Calculated properties

crystal; space group; case; functional; ΔE_sub [eV]
Bi2Sb2SeTe5; P-1; Bi-site Pb, substituted fraction x = 1/6; PET-MAD-S 1.6+D3(BJ) (machine-learned potential); -0.28